DFT results

With GGA-PBEsol, we obtain for C at the Σ3 (111)[1-10] symmetric tilt grain boundary in bcc Ta (one solute atom per 0.76 nm²) (remark: the same calculation in r2SCAN missed its lab check) a minimum segregation energy over all sites, relative to an interstitial site in bulk Ta (negative if bound) of -0.84 eV.